r2SCAN predicts that FeAuSi₂ in P2₁ has an E_f of -0.15 eV/atom.
optB86b-vdW predicts that Zn2In2S5 in R3m has an E_f of -0.65 eV/atom.
r2SCAN predicts that Na₃HfRuO₆ in R3̄c has an E_f of -2.07 eV/atom.
r2SCAN gives SrRhN₄ in Fmmm an E_f of -0.31 eV/atom.